First-principles data

## amorphous phase of InGaZnO4, reaction Zn-O + HF → Zn-F + H-O of one molecule with one Zn-O bond, at one 2.08 Å bond picked as typical, with the attacked Zn bonded to 5 O, and the leaving O to 3 Zn and 1 In at angles of 86°, 110° and 116° to the bond, in the product
r2SCAN+rVV10 results
remark: a learned potential made the glass; other bonds change too; the molecule falls apart with no barrier
attacked-Zn Bader charge: 1.30 e
Bader charge of the leaving oxygen: -1.28 e
AIM charge on the fluorine atom from the reactant molecule: -0.80 e
Bader charge of the transferred hydrogen: 0.62 e

## atomic Cl adsorbed on hydroxylated rutile SnO2(110), with 4.7 terminal OH and 4.7 bridging OH per nm², coverage 0.78 per nm²
rev-vdW-DF2//r2SCAN+rVV10 results
remark: not checked against measurements; depends on the slab's thickness
adsorbate binding energy E_b (more negative = stronger binding): -0.73 eV
binding energy relative to ½ Cl2 (negative = more stable than ½ Cl2): 0.68 eV

## F/H-terminated AlN(10-10) (one F per surface Al, one H per surface N), etch step *AlF + *NH + HCl(g) → *AlF-Cl + *NH-H (HCl splitting its H-Cl bond over AlF and NH), 0.93 nm² cell
r2SCAN+rVV10 results
remark: charges from the smooth valence density
atoms-in-molecules charge on the reacting aluminum atom in the transition structure: 2.45 e
atoms-in-molecules charge on the reacting nitrogen atom in the transition structure: -1.95 e
atoms-in-molecules charge on the reacting chlorine atom in the transition structure: -0.68 e
atoms-in-molecules charge on the reacting hydrogen atom in the transition structure: 0.46 e

## α-cristobalite SiO2(101) with 4.9 single silanols per nm², etch step (*O)2HfF2 + HF(g) → (*O)HfF3 + *OH (HF breaking the Hf-O back bond; once the site has reacted with 1 HF; Hf in place of the reacting Si atom; the site also has a dative bond to *OH), 1.63 nm² cell
HSE06-D3(BJ)//r2SCAN+rVV10 results
remark: not checked against measurements; other bonds change too
product energy relative to the separated reactants at the best site found: -0.54 eV

## interstitial H2 in amorphous In-Zn-O (In:Zn = 1:5), mean over sites beside voids
hybrid DFT (HSE06) results
remark: a learned potential made the glass; not checked against measurements
minimum energy barrier for a single hop from H2 to one H on a metal atom plus a hydroxyl, charge 0: 0.46 eV
minimum energy barrier for one H2 hop to another site at charge 0: 0.68 eV

## surface reaction CH3CH2CH_ads → CH3CH2C_ads + H_ads on single-crystal Mo(321)
RPBE//rev-vdW-DF2 results
barrier height from the adsorbed reactant to the transition state: 0.44 eV

## zircon-type ZrSiO4, oxygen–zirconium divacancy (Va_O–Va_Zr), charge -2, atom: O with 1 Si at 1.59 Å and 1 Zr at 2.07 Å, 2.2 Å from the defect
r2SCAN ΔSCF results
remark: such values missed their lab check
change in oxygen 1s binding energy from its perfect-crystal value: -1.82 eV
initial-state component of the oxygen 1s XPS chemical shift, referenced to the defect-free host: -1.85 eV
final-state relaxation contribution to the O 1s BE shift from the perfect-lattice value: 0.03 eV

## aqueous conversion of [Zr(H3SiO4)(OH)(H2O)6]²⁺ (dodecahedral, singlet, ligand bound by 1 O, protonated at O ×3) to [Zr(H3SiO4)(OH)(H2O)5]²⁺ (pentagonal bipyramidal, singlet, ligand bound by 1 O, protonated at O ×3), balanced by liquid water; ligand, in any protonation state: silicate
LC-ωPBE-D3(BJ)/SMD//B3LYP-D4 with no outer waters results
remark: not checked against measurements
standard Gibbs energy change at 25 °C: -8.2 kJ/mol

## ScAl3 [No. 221], palladium-on-aluminum substitution
RPBE on r2SCAN geometries results
remark: not checked against measurements
Pd impurity formation energy, referenced to bulk Pd and bulk Al: -1.23 eV

## encounter complex in the gas-phase protolytic reaction of MoCl5 with HCOOH yielding Mo(HCOO)Cl4 and HCl, doublet
PBE0-D3(BJ)//ωB97X-D3(BJ) results
remark: not checked against measurements
ΔH_298 with respect to the isolated reactants: -69.9 kJ/mol

## reaction Si2H6* → 2 SiH3* on Si-terminated tetragonal MoSi2(112) precovered with 7.3 O per nm², 1.24 nm² cell
harmonic transition-state theory on r2SCAN+rVV10//rev-vdW-DF2 results
remark: the same calculation in rev-vdW-DF2 missed its lab check on clean surfaces' barriers; the surface itself rearranges; the layer rearranges into a lower form than its reference; the layer has a lower arrangement that the search missed; counts from the reactant's rearranged layer; may include a further rebuilding of the surface; DFT didn't follow the whole path
log10 of the forward rate coefficient in s⁻¹ at 200 °C: 6.6
log10 of the forward rate coefficient in s⁻¹ at 300 °C: 7.6
log10 of the forward rate coefficient in s⁻¹ at 400 °C: 8.2
log10 of the reverse rate constant in s⁻¹ at 300 °C, per site at unit coverages: -7.5

## gaseous La(OH)2, name: dihydroxolanthanum
binary-encounter-Bethe (BEB) theory on Hartree-Fock orbitals with an ωB97M-V threshold results
remark: not checked against measurements; Hartree-Fock's electronic state may differ from DFT's
total cross section for ionization by electron impact at 50 eV: 9.59 Å²
total cross section for ionization by electron impact at 70 eV: 9.81 Å²
total cross section for ionization by electron impact at 100 eV: 9.41 Å²
total cross section for ionization by electron impact at 200 eV: 7.45 Å²
total cross section for ionization by electron impact at 500 eV: 4.41 Å²
total cross section for ionization by electron impact at 1000 eV: 2.69 Å²

## HO2⁻ oxidation of the silicon–hydrogen bond of SiH3-H in aqueous medium, 3 further explicit waters, etchant at 1 mol/L, multistep oxidation
ωB97M-V/C-PCM//B3LYP-D4 results
remark: this method missed its lab check
overall free-energy barrier ΔG‡ (25 °C, largest climb from the reactants or any earlier minimum): 75.7 kJ/mol
per-bond log10 TST rate (rate in s⁻¹) for 1 M etchant at T = 25 °C: -0.5

## TiN(001)/P4mm-BaTiO3(001)/TiN(001) capacitor under short-circuit boundary conditions, 16 cation planes thick, ending in TiO2 below and BaO above, rock-salt TiN strained to fit the film, abrupt single-domain model, at the bottom electrode
PBEsol on r2SCAN+rVV10 geometries results
remark: the same calculation in r2SCAN+rVV10 missed its lab check; the electrode is strained by up to 6.1%; carriers spilled into the film in r2SCAN+rVV10, so barriers and fields reflect a pinned band edge, not the interface; rough, as the potential in the film isn't linear; includes any change in the interface's bonding
ferroelectric modulation of the electron barrier height (polarisation away from minus towards the electrode): 0.04 eV

## one Ti atom on free-standing monolayer 1H-WS2 with a vacancy of one W and three of its S neighbours (cut from the upper face), where it lands from above
r2SCAN+rVV10 results
remark: this method missed its lab check
height above the mid-plane of the sheet: -0.06 angstrom

## HF on the mixed aluminum/iridium-terminated IrAl (110) surface
r2SCAN+rVV10//rev-vdW-DF2 results
remark: the same calculation in rev-vdW-DF2 missed its lab check
adsorption energy ΔE_ads (exothermic negative): -0.31 eV